Crystal & Space group & Method & Bulk modulus (Reuss bound) at 300 K calculated with r²SCAN [GPa] \\
\hline
WTc2Si & Fm-3m & r2SCAN, Reuss's bound at 300 K & 294.7 \\